First-principles data

At the RPBE//rev-vdW-DF2 level, Cu(P(CH3)3)Cp adsorbed on Al-terminated θ-CuAl2(001) precovered with 6.6 CH3 per nm² (1.83 nm² cell) (remark: the same calculation in rev-vdW-DF2 missed its lab check on clean surfaces) shows a formation energy (against Cu(P(CH3)3)Cp(g)) of 0.30 eV.